bare α-Al2O3(0001), surface Al atom (bonded to 3 O, and to N of the adsorbate; 0.3 Å above the adsorbate-free surface's top heavy atom) beside intact adsorbed aniline, coverage 0.73 per nm² by HSE06 ΔSCF on r²SCAN+rVV10 geometries (remark: its calibration, in a metal, may not carry over) -> Al 2p3/2 binding energy (referenced to the vacuum level of the adsorbate-free surface, calibrated to one measured line) 78.36 eV